Computed values

When the reaction RuCp2 → C10H9Ru* + H* (by C-H scission; RuCp2 = bis(cyclopentadienyl)ruthenium) on amorphous RuO<sub>2</sub> film on Ru(0001) bearing 3.8 OH/nm² (model of the native oxide on Ru) (surface cell area 1.57 nm²) is calculated with rev-vdW-DF2//r²SCAN+rVV10 (remark: not checked against measurements; its electronic state is in doubt; one patch of a glass that a learned potential made), the reaction energy (from the separated reactants to the adsorbed products, with the surface annealed) is -0.19 eV.
We ran transition-state theory on rev-vdW-DF2//r²SCAN+rVV10 on (tert-butylimido)tris(dimethylamido)tantalum adsorbed on a full inhibitor layer of butanethiol (bound by BuSH → C4H9S* + ½ H2; 6.1 per nm²), less one molecule per cell, on clean Cu(111) surface (surface cell area 1.48 nm², p = 10 Pa) (remark: not checked against measurements; with estimated vibrations) and found that its log10 of the equilibrium fractional coverage by the intact molecule, ignoring reactions (250 °C) is -11.1.
When the reaction O-H* + MoCl5 → O-MoCl4* + HCl on Si(100)-2×1 fully covered by H–Si–Si–OH dimers with the same orientation along the row (surface cell area 1.18 nm²) is calculated with HSE06-D3(BJ)//r²SCAN+rVV10 with a ωB97M-V cluster correction (remark: r2SCAN+rVV10 missed its lab check on barriers; other bonds change too), the transition-state energy (relative to the separated reactants) is -1.09 eV.
When H2 adsorbed on TiN(111), with a full layer of O in the places of the next N, and H on one O in three, carrying the product of O-H* + Ru(EtCp)(NC4H4) → O-Ru(EtCp)* + pyrrole (surface cell area 0.93 nm²) is calculated with transition-state theory on r²SCAN+rVV10 (remark: not checked against measurements; the precursor's own reaction is doubtful), the Arrhenius activation energy of molecular desorption (250 °C) is 0.02 eV, the log10 of the prefactor of molecular desorption in s⁻¹ (250 °C) is 13.1, the log10 of the rate constant of molecular desorption in s⁻¹ (150 °C) is 12.9, the log10 of the rate constant of molecular desorption in s⁻¹ (250 °C) is 12.9, the log10 of the rate constant of molecular desorption in s⁻¹ (350 °C) is 13.0 and the log10 of the rate constant of molecular desorption in s⁻¹ (450 °C) is 12.9.